DFT results

According to PBEsol (partly with r2SCAN force constants) + T-matrix and Boltzmann transport, N on O's site in rutile SnO2 [P42/mnm] (neutral, 1 unpaired electron, 1e20 defects/cm³, averaged over directions) (remark: the same calculation in r2SCAN missed its lab check; leaves out scattering by the defect's spin or reorientation) has a suppression of the phonon thermal conductivity at 300 K of 4.3 % and a thermal resistivity increment ΔW (300 K) of 1.2 m K/kW.

According to r2SCAN + T-matrix and Boltzmann transport, F on C's site in C [Fd-3m] (charge +2, 1 unpaired electron, no free-carrier scattering, 1e20 defects/cm³) (remark: this method missed its lab check on dopants that give free carriers; leaves out scattering by the defect's spin or reorientation) has a suppression of the phonon thermal conductivity at 300 K of 73 % and a thermal resistivity increment ΔW (300 K) of 1.1 m K/kW.

According to r2SCAN + T-matrix and Boltzmann transport, Ca on Si's site in 4H-SiC [P63mc] (4H polytype, quasi-cubic (k) Si site, charge -2, no free-carrier scattering, 1e20 defects/cm³, averaged over directions) (remark: this method missed its lab check on dopants that give free carriers; the defect's scattering is probably a little low) has a suppression of the phonon thermal conductivity at 300 K of 57 % and a thermal resistivity increment ΔW (300 K) of 3.1 m K/kW.

At the r2SCAN + T-matrix and Boltzmann transport level, interstitial Ni in BN [F-43m] (neutral, 1e20 defects/cm³) (remark: this method missed its lab check; rough, as a distortion around the defect is nearly unstable) shows a suppression of the phonon thermal conductivity at 300 K of 77 % and a thermal resistivity increment ΔW (300 K) of 4.2 m K/kW.

According to r2SCAN + T-matrix and Boltzmann transport, Hf incorporated on the Ga sublattice in wurtzite GaN (direction-averaged, q = +1, n_def = 1e20 cm⁻³, carrier-phonon scattering not included) (remark: this method missed its lab check on dopants that give free carriers; the defect's scattering is probably a little low) has a suppression of the phonon thermal conductivity at 300 K of 56 % and a thermal resistivity increment ΔW (300 K) of 5.3 m K/kW.

At the HSE06 (partly with r2SCAN force constants) + T-matrix and Boltzmann transport level, Zn incorporated on the In sublattice in zincblende InAs [F-43m, #216] (1E20 defects/cc, defect charge -1, free-carrier scattering off) (remark: the same calculation in r2SCAN missed its lab check on dopants that give free carriers; the defect's scattering is probably a little low; the change in the bonds probably reaches beyond the atoms calculated) shows a suppression of the phonon thermal conductivity at 300 K of 14 % and a thermal resistivity increment ΔW (300 K) of 6.0 m K/kW.

At the HSE06 (partly with r2SCAN force constants) + T-matrix and Boltzmann transport level, Bi incorporated on the Ge sublattice in zincblende GeSi (ordered approximant, net defect charge +1 e, 1×10²⁶ defects/m³, e-ph scattering omitted) (remark: the same calculation in r2SCAN missed its lab check on dopants that give free carriers; the real, disordered material conducts heat much less well) shows a suppression of the phonon thermal conductivity at 300 K of 66 % and a thermal resistivity increment ΔW (300 K) of 15 m K/kW.

According to r2SCAN + T-matrix and Boltzmann transport, P on O's site in bixbyite In2O3 [Ia-3] (charge +5, P relaxed off the site, like an interstitial beside a vacancy, no free-carrier scattering, 1e20 defects/cm³) (remark: this method missed its lab check on dopants that give free carriers; the defect's scattering is probably a little low; may not be converged in the phonon mesh; rough, as an atom is too loosely held to be harmonic) has a suppression of the phonon thermal conductivity at 300 K of 59 % and a thermal resistivity increment ΔW (300 K) of 110 m K/kW.

According to r2SCAN + T-matrix and Boltzmann transport, Sn incorporated on the Si sublattice in β-Si₃N₄ (q = -2, Sn relaxed into a vacancy–Sn_i-like complex, phonon–electron scattering omitted, n_def = 1 × 10^20 cm^-3, directional avg.) (remark: this method missed its lab check on dopants that give free carriers; the defect's scattering is probably a little low; this method makes the pure crystal's conductivity far too high; a defect's relative effect may be much too large) has a suppression of the phonon thermal conductivity at 300 K of 69 %.

According to PBEsol (partly with r2SCAN force constants) + T-matrix and Boltzmann transport, Cu in an interstitial position in beta-Ga₂O₃ (direction-averaged, q = +1, n_def = 1e20 cm⁻³, carrier-phonon scattering not included) (remark: the same calculation in r2SCAN missed its lab check on dopants that give free carriers; the defect's scattering is probably a little low; probably a little high, from the phonon mesh) has a suppression of the phonon thermal conductivity at 300 K of 16 % and a thermal resistivity increment ΔW (300 K) of 12 m K/kW.

According to HSE06 (partly with r2SCAN force constants) + T-matrix and Boltzmann transport, B incorporated on the Al sublattice in zincblende AlP [F-43m, #216] (neutral, defect concentration 1 × 10²⁰ cm⁻³) (remark: the same calculation in r2SCAN missed its lab check) has a suppression of the phonon thermal conductivity at 300 K of 34 % and a thermal resistivity increment ΔW (300 K) of 4.9 m K/kW.

According to r2SCAN + T-matrix and Boltzmann transport, Fe on In's site in zinc-blende InP [F-43m] (neutral, 5 unpaired electrons, 1e20 defects/cm³) (remark: this method missed its lab check; leaves out scattering by the defect's spin or reorientation) has a suppression of the phonon thermal conductivity at 300 K of 44 % and a thermal resistivity increment ΔW (300 K) of 12 m K/kW.

At the PBEsol (partly with r2SCAN force constants) + T-matrix and Boltzmann transport level, Fe incorporated on the Ga sublattice in ZnInGaO₄ [R3m, #160] (ordered supercell, charge state 0, 5 unpaired spins, 1E+20 defects/cc, isotropic average) (remark: the same calculation in r2SCAN missed its lab check; leaves out scattering by the defect's spin or reorientation; the real, disordered material conducts heat much less well; probably a little high, from the phonon mesh) shows a suppression of the phonon thermal conductivity at 300 K of 0.82 % and a thermal resistivity increment ΔW (300 K) of 0.36 m K/kW.

At the PBEsol (partly with r2SCAN force constants) + T-matrix and Boltzmann transport level, H on As's site in zinc-blende GaAs [F-43m] (charge +2, H relaxed off the site, no free-carrier scattering, 1e20 defects/cm³) (remark: the same calculation in r2SCAN missed its lab check on dopants that give free carriers; the defect's scattering is probably a little low; rough, as an atom is too loosely held to be harmonic) shows a suppression of the phonon thermal conductivity at 300 K of 70 % and a thermal resistivity increment ΔW (300 K) of 65 m K/kW.

According to r2SCAN + T-matrix and Boltzmann transport, a substitutional Zr atom in diamond cubic Si (neutral, Zr relaxed off-center, defect concentration 1 × 10²⁰ cm⁻³) (remark: this method missed its lab check) has a suppression of the phonon thermal conductivity at 300 K of 62 % and a thermal resistivity increment ΔW (300 K) of 10 m K/kW.

According to HSE06 (partly with r2SCAN force constants) + T-matrix and Boltzmann transport, interstitial C in wurtzite AlN [P63mc] (charge -2, no free-carrier scattering, 1e20 defects/cm³, averaged over directions) (remark: the same calculation in r2SCAN missed its lab check on dopants that give free carriers; the defect's scattering is probably a little low; from a small supercell, whose images affect the defect strongly) has a suppression of the phonon thermal conductivity at 300 K of 59 % and a thermal resistivity increment ΔW (300 K) of 4.3 m K/kW.

At the HSE06 (partly with r2SCAN force constants) + T-matrix and Boltzmann transport level, Ta in an interstitial position in zincblende BAs (1E20 defects/cc, defect charge +1, free-carrier scattering off) (remark: the same calculation in r2SCAN missed its lab check on dopants that give free carriers; from a small supercell, whose images affect the defect strongly) shows a suppression of the phonon thermal conductivity at 300 K of 96 % and a thermal resistivity increment ΔW (300 K) of 15 m K/kW.

According to HSE06 (partly with r2SCAN force constants) + T-matrix and Boltzmann transport, Be on Al's site in α-Al2O3 [R-3c] (charge +3, Be relaxed off the site, no free-carrier scattering, 1e20 defects/cm³, averaged over directions) (remark: the same calculation in r2SCAN missed its lab check on dopants that give free carriers; the defect's scattering is probably a little low) has a suppression of the phonon thermal conductivity at 300 K of 25 % and a thermal resistivity increment ΔW (300 K) of 9.1 m K/kW.

According to HSE06 (partly with r2SCAN force constants) + T-matrix and Boltzmann transport, interstitial O in zinc-blende AlAs [F-43m] (charge -2, no free-carrier scattering, 1e20 defects/cm³) (remark: the same calculation in r2SCAN missed its lab check on dopants that give free carriers; the defect's scattering is probably a little low) has a suppression of the phonon thermal conductivity at 300 K of 66 % and a thermal resistivity increment ΔW (300 K) of 20 m K/kW.

At the PBEsol (partly with r2SCAN force constants) + T-matrix and Boltzmann transport level, Be incorporated on the Mg sublattice in MgO [Fm-3m, #225] (neutral, Be relaxed off-center, defect concentration 1 × 10²⁰ cm⁻³) (remark: the same calculation in r2SCAN missed its lab check) shows a suppression of the phonon thermal conductivity at 300 K of 20 % and a thermal resistivity increment ΔW (300 K) of 4.6 m K/kW.

At the PBEsol (partly with r2SCAN force constants) + T-matrix and Boltzmann transport level, a vacancy on the Sb sublattice of zincblende AlSb (1E20 defects/cc, defect charge +3, free-carrier scattering off) (remark: the same calculation in r2SCAN missed its lab check on dopants that give free carriers; the defect's scattering is probably a little low; a lower structure may have been missed; this charge state may not be the stable one) shows a suppression of the phonon thermal conductivity at 300 K of 74 % and a thermal resistivity increment ΔW (300 K) of 68 m K/kW.

At the HSE06 (partly with r2SCAN force constants) + T-matrix and Boltzmann transport level, Be on Zn's site in wurtzite ZnO [P63mc] (neutral, 1e20 defects/cm³, averaged over directions) (remark: the same calculation in r2SCAN missed its lab check) shows a suppression of the phonon thermal conductivity at 300 K of 18 % and a thermal resistivity increment ΔW (300 K) of 4.1 m K/kW.